r²SCAN+rVV10 run on CaTe in P6_3/mmc, (11-24) surface finished: E_vac − E_VBM = 4.7 eV
r²SCAN+rVV10 run on Al2SiTe in I-42d, (110) surface finished: E_vac − E_VBM = 5.1 eV
r²SCAN run on Cu2Mo4O13 in P-1, (110) surface finished: E_vac − E_VBM = 6.6 eV
r²SCAN+rVV10 run on Au2SiS3 in C222, (010) surface finished: E_vac − E_VBM = 5.9 eV